Simulation summary

* hydroxylated m-HfO2(-111) with terminal and bridging OH coverages of 2.3 and 2.3 nm⁻², surface Hf atom (bonded to 6 O, and to O of the adsorbate; 1.6 Å below the adsorbate-free surface's top heavy atom; one of 2 alike) beside the adsorbed product of the step O-H* + Si(OEt)4 → O-Si(OEt)3* + EtOH, θ = 0.76 nm⁻²: r2SCAN+rVV10 (remark: the product may have lower forms) minimum bond distance r_min(Hf–O) 2.03 Å, largest bonded Hf–O distance 2.21 Å, Hf(surface)-O(adsorbate) bond distance 2.20 Å